Simulation summary

According to PBEsol on r²SCAN geometries, calcium diffusion via vacancies in titanium(III) nitride (space group Fm-3m, no. 225) (replacing titanium, with a titanium-site vacancy as its partner) (remark: not checked against measurements; activation energies built on it missed their lab check) has a migration barrier (in all three dimensions) of 3.86 eV and a top of the highest hop in which the guest moves (above the lowest guest-vacancy pair) of 3.25 eV.
At the RPBE on rescaled r²SCAN geometries level, interstitial C in TiB2 (space group P6/mmm) (under 1 bar each of CH4 and H2, if no compound forms) (remark: not checked against measurements) shows a log10 of the solubility in C atoms per host atom (100 °C) of -89.1, a log10 of the solubility in C atoms per host atom (400 °C) of -46.8 and a log10 of the solubility in C atoms per host atom (800 °C) of -27.0.
At the PBEsol molecular dynamics level, one impact of a neutral 35 eV Ar atom on bare a-InGaZnO<sub>4</sub> surface (impact along the surface normal, aimed at 0.1 Å from the centre of the broadest gap between the top-lying atoms, b = 1.13 Å relative to O 1.8 Å below the top and b = 1.83 Å relative to Zn 2.4 Å below the top, slab at 0 K) (remark: not checked against measurements; one trajectory, not a mean; a learned potential made the glass) shows a greatest depth of the Ar (below the host's highest atom, negative above it) of 3.87 Å and a greatest recoil energy of any of the slab's atoms of 6.68 eV.
According to r²SCAN+rVV10, the reaction Si-O + HCl → Si-Cl + H-O of one molecule with one Si-O bond in amorphous La2Si2O7 (at one 1.69 Å bond picked as typical, with the attacked Si bonded to 4 O, and the leaving O to 2 Si and 1 La at angles of 90° and 135° to the bond, before the molecule comes) (remark: a learned potential made the glass) has a Bader charge of the attacked Si of 3.20 e and a Bader charge of the leaving O of -1.65 e.
According to r²SCAN on r²SCAN+rVV10 geometries, a Co atom (in a molecule with no bond to the surface; bonded to 5 C and Co; one of 2 alike) of intact adsorbed dicobalt hexacarbonyl tert-butylacetylene on β-Si<sub>3</sub>N<sub>4</sub>(0001) slab terminated by 6.0 NH<sub>2</sub> and 6.0 NH per square nanometer of surface (adsorbate coverage of 0.67 per nm²) (remark: less sure, as electrons probably drifted into a level that the hole pulls down) has a Bader charge of Co (with the core hole, counting its charge) of 0.39 e and an adsorbate's gain of Bader electrons with the core hole (which overstates the charge transfer) of 0.11.
At the ωB97M-V/SMD//B3LYP-D4 with 12 explicit outer waters level, aqueous-phase [Ba(OH)(H<sub>2</sub>O)<sub>6</sub>]+ (capped trigonal prism, S = 0) shows a total intrinsic atomic orbital charge on the outer waters of 0.11 e.
According to ωB97M-V//ωB97X-D3(BJ), gaseous W(CO)5(SMe2)⁻ (in loosely held pieces, anion of: pentacarbonyl(dimethyl sulfide)tungsten) has a ground-state spin multiplicity of 2.
According to DFT (r2SCAN), interstitial B in α-quartz SiO2 (space group P3221) (net spin 0 μB at charge +3 and 1 μB at charge +2) (remark: one charge is never the lowest (negative U); an unsure charge correction; such values missed their lab check) has a relaxation energy (charge +3, from the geometry of charge +2) of 3.38 eV.
According to LAK on r²SCAN geometries, a Zn atom (bonded to 5 O; to 4 O without the defect; 3.18 Å from the defect) at an O vacancy (charge +2; the missing O was bonded to 2 Ga and 1 Zn; nearest metals Ga at 2.1 Å, Ga at 2.4 Å, Ga at 2.8 Å, Ga at 3.0 Å and Zn at 3.2 Å) in amorphous In-Ga-Zn oxide (In:Ga:Zn = 1:4:1) (remark: such values missed their lab check; a learned potential made the glass; the sign means little, as η is near 1) has a quadrupole coupling C_Q of ⁶⁷Zn of -31.0 MHz.
According to HISS, a calcium vacancy defect (Vac<sub>Ca</sub>) in cubic calcium difluoride (total magnetization (μB): 1 for q = -1, 0 for q = -2) (remark: such values missed their lab check) has a relaxation energy (charge -1, from the geometry of charge -2) of 1.93 eV and a relaxation energy (charge -2, from the geometry of charge -1) of 4.05 eV.
At the r²SCAN+rVV10 level, monoclinic (P21/c) ZrO2 with C on 3.12% of the anion sites and compensating vacancies on 3.12% of the O sites (stress-free, Zr32C2O60 cell) (remark: not checked against measurements) shows an energy relative to the polar Pca21 phase of -24.0 meV per formula unit.
At the r²SCAN + defect scattering theory level, interstitial N next to a vacancy of Sc in Al3Sc (space group Pm-3m) (remark: not checked against measurements) shows a residual resistivity in the dilute limit of 24.2 μΩ cm per at.%.
At the LAK on r²SCAN geometries level, F-43m ZnTe containing 5.6×10²⁰ cm⁻³ of Li_Zn defects (3.12% of Zn sites) (periodically repeated neutral impurity, at the pure host's r2SCAN+rVV10 lattice constants, SOC not included) (remark: not checked against measurements) shows a Fermi level below the valence band edge (undoped host with as many holes in rigid bands) of 0.161 eV and a density of states at the Fermi level (undoped host with as many holes in rigid bands) of 5.2e+21 per eV per cm³.
According to r²SCAN with semicore states, a Ga atom (bonded to 4 O at 1.78 to 1.86 Å) in amorphous In-Ga oxide (In:Ga = 1:5) (defect-free, quenched sample 3) (remark: such values missed their lab check; a learned potential made the glass) has a quadrupole coupling C_Q of ⁷¹Ga of -17.7 MHz.
At the r²SCAN on HSE06 geometries level, a pair made of a substitutional copper impurity at the zinc site and a substitutional nitrogen impurity at the oxygen site (Cu<sub>Zn</sub>–N<sub>O</sub>) in wurtzite zinc monoxide (space group P6<sub>3</sub>mc, no. 186) (charge +3, spin 1/2, about Cs symmetry, nucleus: Cu with 2 O at 1.81 Å and 1 N at 1.88 Å, part of the defect, 1.88 Å from the atom with the most spin) (remark: transition-metal guests' couplings missed their lab check; may be spin-contaminated; much of the isotropic part may be the PAW potential's error; the orbital term is left out, and may be large) shows an isotropic ⁶³Cu hyperfine coupling a of -54.2 MHz.
According to hybrid DFT (HSE06), a pair made of a substitutional gallium impurity at the aluminum site and a substitutional zinc impurity at the aluminum site (Ga<sub>Al</sub>–Zn<sub>Al</sub>) in α-aluminum(III) oxide (space group R-3c, no. 167) (charge 0, spin 1/2, about C1 symmetry, nucleus: Zn with 5 O at 1.91 to 2.16 Å, part of the defect, 2.26 Å from the atom with the most spin) (remark: HSE06, which gave the structure, may spread the hole too far) has a quadrupole coupling eQVzz/h of ⁶⁷Zn of 25.8 MHz, a field-gradient asymmetry η of 0.18, a net spin on the atom (in its Voronoi cell) of 0.057 electrons, a net s spin on the atom (in its PAW sphere) of -0.008 electrons, a net p spin on the atom (in its PAW sphere) of -0.011 electrons and a net d spin on the atom (in its PAW sphere) of 0.077 electrons.